Calculated properties

[PBEsol] monoclinic Cs2H2SeSO8 in Pc: ΔE_mix vs. P21/c CsHSO4 and P21/c CsHSeO4 = 1.193 meV per atom